Calculated properties

Compound & Case & Functional & Remark & Net Bader charge on the adsorbate [e] & Vacuum level shift on adsorption [eV] \\
\hline
HfI$_4$ adsorbed on dehydrated a-SiO$_2$ with strained, exposed Si sites and a free OH density of 1.4 nm⁻² & adsorbed as the whole molecule, 0.69 per square nanometre & r²SCAN+rVV10 & one small patch, and a learned potential made the glass; the surface is metastable, as it has a lower form; at best metastable, as a reacted form is lower in r2SCAN+rVV10 & 0.07 & 0.22 \\